Computed values

HISS + one-dimensional multiphonon theory with HSE06 coupling predicts that Se_O in monoclinic hafnium dioxide [P21/c, monoclinic] (O site surrounded by 3 Hf atoms averaging 2.08 Å away, m_tot(q = 0) = 0 μB, m_tot(q = -1) = 1 μB) (remark: near or past the s-wave limit, so it only shows fast capture; such values missed their lab check badly, and real capture can be far faster) has a direct MPE electron capture cross section at 300 K (initial charge 0) of 7.5e-15 cm².

HSE06 + one-dimensional multiphonon theory predicts that Os_Si in β-silicon nitride (spin magnetic moments of 0 and 1 μB in charge states -2 and -3, respectively) (remark: one charge is never the lowest (negative U); the spin is unsure; the repulsion is overstated; depends on where the coupling is taken; such values missed their lab check badly, and real capture can be far faster) has a direct MPE electron capture cross section at 300 K (initial charge -2) of 6.7e-22 cm², a direct MPE electron capture cross section at 150 K (initial charge -2) of 1.5e-23 cm², a direct MPE electron capture cross section at 450 K (initial charge -2) of 5.1e-21 cm², a direct multiphonon electron capture coefficient at 300 K for the defect in charge state -2 of 9.2e-15 cm³/s and an apparent activation energy for thermally activated electron capture, from σ_n(T) near 300 K, capture at charge -2 of 0.13 eV.

HISS + one-dimensional multiphonon theory with HSE06 coupling predicts that W_i in wurtzite gallium(III) nitride [P63mc, hexagonal] (spin magnetic moments of 1 and 0 μB in charge states +1 and 0, respectively) (remark: the same atoms are lower as another defect; other routes probably dominate; such values missed their lab check badly, and real capture can be far faster) has a direct MPE electron capture cross section at 300 K (initial charge +1) of 4.5e-16 cm².

r²SCAN + one-dimensional multiphonon theory with HSE06 coupling gives C_i in 4H-silicon carbide (spin magnetic moments of 1 and 2 μB in charge states +1 and 0, respectively) (remark: the spin is unsure; other routes probably dominate; depends on where the coupling is taken; such values missed their lab check badly, and real capture can be far faster) a direct nonradiative multiphonon hole capture cross section at T = 300 K, initial charge state 0 of 2.9e-18 cm².

r²SCAN + one-dimensional multiphonon theory with HSE06 coupling predicts that a V_Si-F_i pair in zinc-blende SiGe (ordered alloy, total magnetic moment 1 μB for q = 0 and 2 μB for q = -1) (remark: the same atoms are lower as another defect; the spin is unsure; from an extrapolated curve; other routes probably dominate; such values missed their lab check badly, and real capture can be far faster) has a direct MPE electron capture cross section at 300 K (initial charge 0) of 2.5e-17 cm².

r²SCAN + one-dimensional multiphonon theory with HSE06 coupling predicts that V_O in InGaZnO4 (IGZO) [P2/m, monoclinic] (ordered cation arrangement, at the O site with 3 In and 1 Zn nearest neighbours, mean distance 2.12 Å, net magnetization 1 μB in charge state +1 and 0 μB in charge state 0, metastable structure in charge state 0) (remark: one charge is never the lowest (negative U); one vibration describes it poorly; near or past the s-wave limit, so it only shows fast capture; such values missed their lab check badly, and real capture can be far faster) has a direct MPE electron capture cross section at 300 K (initial charge +1) of 1.5e-13 cm².

r²SCAN + one-dimensional multiphonon theory with HSE06 coupling predicts that an Au_Si-Sb_Si pair in diamond cubic silicon (spin magnetic moments of 2 and 1 μB in charge states 0 and -1, respectively) (remark: the spin is unsure; the carrier changes its orbital on the way; from an extrapolated curve; other routes probably dominate; such values missed their lab check badly, and real capture can be far faster) has a direct nonradiative multiphonon hole capture cross section at T = 300 K, initial charge state -1 of 1.8e-19 cm².

r²SCAN + one-dimensional multiphonon theory with HSE06 coupling predicts that As_Si in α-quartz silicon dioxide (spin magnetic moments of 1 and 0 μB in charge states 0 and -1, respectively) (remark: one charge is never the lowest (negative U); such values missed their lab check badly, and real capture can be far faster) has a direct MPE electron capture cross section at 300 K (initial charge 0) of 5.4e-17 cm².

HSE06 + one-dimensional multiphonon theory predicts that Mn on Ga's site in beta-Ga2O3 [C2/m] (on the Ga site with 6 O neighbours at a mean 2.00 Å, net spin 4 μB at charge 0 and 5 μB at charge -1) (remark: depends on where the coupling is taken; such values missed their lab check badly, and real capture can be far faster) has a direct MPE electron capture cross section at 300 K (initial charge 0) of 7.6e-17 cm², a direct MPE electron capture cross section at 150 K (initial charge 0) of 6.5e-17 cm², a direct MPE electron capture cross section at 450 K (initial charge 0) of 8.9e-17 cm², a direct multiphonon electron capture coefficient at 300 K for the defect in charge state 0 of 1.7e-09 cm³/s and an apparent activation energy for thermally activated electron capture, from σ_n(T) near 300 K, capture at charge 0 of 0.01 eV.

HISS + one-dimensional multiphonon theory with HSE06 coupling predicts that P_O in corundum (aluminium oxide) (spin-polarized, total moment 0 μB at charge state +3 and 1 μB at charge state +2, not the lowest-energy structure but a metastable one at charge state +3) (remark: it has rearranged away from the named sites; one charge is never the lowest (negative U); other routes probably dominate; depends on where the coupling is taken; such values missed their lab check badly, and real capture can be far faster) has a direct MPE electron capture cross section at 300 K (initial charge +3) of 1.3e-23 cm².

DD-r²SCAN + one-dimensional multiphonon theory with HSE06 coupling predicts that Si_Al in wurtzite aluminum nitride (spin magnetic moments of 1 and 0 μB in charge states 0 and -1, respectively) (remark: one charge is never the lowest (negative U); a lower electronic state was found; such values missed their lab check badly, and real capture can be far faster) has a direct MPE electron capture cross section at 300 K (initial charge 0) of 1.7e-16 cm².

HISS + one-dimensional multiphonon theory with HSE06 coupling gives Cr_Zr in monoclinic zirconium oxide [P21/c, monoclinic] (spin magnetic moments of 0 and 1 μB in charge states +2 and +1, respectively) (remark: the same atoms are lower as another defect; the spin is unsure; a lower electronic state was found; the host also self-traps holes; such values missed their lab check badly, and real capture can be far faster) a direct nonradiative multiphonon hole capture cross section at T = 300 K, initial charge state +1 of 4.9e-21 cm².